Task: estimate the PBEsol on HSE06 geometries result for a vacancy–Si defect pair (V_O–Si_Al) in theta-Al2O3 (charge 0, spin 1/2, on the Al site with 4 O at a mean 1.77 Å and the O site with 3 Al at a mean 1.79 Å, about C1 symmetry, nucleus: O with 1 Si at 1.70 Å and 2 Al at 1.88 to 1.94 Å, 4.27 Å from the atom with the most spin) (remark: the sign means little, as η is near 1).
Answer: ¹⁷O NQCC -3.08 MHz

Task: estimate the r2SCAN on HSE06 geometries result for La on Hf's site next to Y on Hf's site in monoclinic HfO2 in P21/c (charge -1, spin 1/2, about C1 symmetry, nucleus: O with 3 Hf at 2.13 to 2.21 Å and 1 La at 2.43 Å, 4.44 Å from the atom with the most spin) (remark: this charge is never the stable one).
Answer: ¹⁷O NQCC 0.84 MHz and spin-up minus spin-down electron count in the atom's Voronoi cell 0.018 electrons

Task: estimate the r2SCAN on HSE06 geometries result for Mg on Si's site next to S on O's site in α-quartz SiO2 in P3221 (charge -1, spin 1/2, about C1 symmetry, nucleus: O with 1 Si at 1.57 Å and 1 Mg at 1.89 Å, 2.67 Å from the atom with the most spin).
Answer: ¹⁷O NQCC -2.19 MHz and spin-up minus spin-down electron count in the atom's Voronoi cell 0.142 electrons

Q: What does HSE06 hybrid DFT give for a Ti–F defect pair (Ti_Hf–F_O) in hafnon (HfSiO4) (charge 0, spin 1/2, about Cs symmetry, nucleus: O with 1 Si at 1.62 Å, 1 Ti at 2.01 Å and 1 Hf at 2.21 Å, 2.01 Å from the atom with the most spin) (remark: the sign means little, as η is near 1)?
A: The ¹⁷O NQCC is -2.50 MHz and the quadrupolar asymmetry parameter ηQ is 0.94.

Task: estimate the r2SCAN on HSE06 geometries result for Ga on Hf's site next to W on Hf's site in HfZrO4 in Pc (polar orthorhombic phase, Hf and Zr in alternate (001) planes, charge 0, spin 1/2, about C1 symmetry, nucleus: O with 1 W at 1.94 Å, 1 Hf at 2.22 Å and 1 Zr at 2.22 Å, 1.94 Å from the atom with the most spin).
Answer: ¹⁷O NQCC 3.61 MHz and spin-up minus spin-down electron count in the atom's Voronoi cell 0.062 electrons

Task: estimate the r2SCAN on HSE06 geometries result for a Li–Fe defect pair (Li_Ga–Fe_Ga) in β-Ga2O3 (charge +1, spin 3, on the Ga site with 4 O at a mean 1.84 Å and the Ga site with 6 O at a mean 2.00 Å, about C1 symmetry, nucleus: O with 3 Ga at 1.85 to 2.01 Å, 5.79 Å from the atom with the most spin).
Answer: ¹⁷O NQCC 2.23 MHz and spin-up minus spin-down electron count in the atom's Voronoi cell 0.187 electrons

Task: estimate the r2SCAN on HSE06 geometries result for Rh on Mg's site in MgO in Fm-3m (charge 0, spin 1/2, about D4h symmetry, nucleus: O with 5 Mg at 2.09 to 2.13 Å and 1 Rh at 2.12 Å, 2.12 Å from the atom with the most spin, mean of 4 alike).
Answer: ¹⁷O NQCC -3.71 MHz and spin-up minus spin-down electron count in the atom's Voronoi cell 0.003 electrons

Q: What does r2SCAN on HSE06 geometries give for vanadium substituting for Zr in monoclinic ZrO2 in P21/c, no. 14 (charge -1, spin 1, about C1 symmetry, nucleus: O with 3 Zr at 2.13 to 2.21 Å and 1 V at 2.33 Å, 2.33 Å from the atom with the most spin)?
A: The ¹⁷O NQCC is -0.46 MHz and the spin-up minus spin-down electron count in the atom's Voronoi cell is -0.002 electrons.